Simulation summary

| formula | space group | case | theory | avg. surface energy γ_s [J/m²] | mean tensile surface stress averaged over in-plane directions [N/m] |
|---|---|---|---|---|---|
| CuAsO3 | R-3, #148 | (10-11)-oriented surface, O termination above As and, on the other side, Cu termination above O | r²SCAN | 0.31 | 0.4 |